Calculated properties

GW (G0W0@PBE) run on rubidium bromide RbBr [Pm-3m], +2.25% shear strain between [001] and [110] finished: computed smallest direct gap = 7.049 eV [measured: unstrained RbBr (rocksalt, Fm-3m): band gap = 7.4 eV]